Simulation summary

With DFT-PBEsol, we obtain for VCo2 (P-3m1) a magnetic moment of 0.45 μ_B/atom.